compound  space group  functional  ω_p,a [eV]  plasma frequency ω_p along b [eV]  Drude plasma frequency for E ∥ c [eV]  largest plasma energy ħω_p along any direction [eV]
ZrRh2Cu  P4/mmm  r2SCAN+rVV10  4.62  4.62  3.75  4.62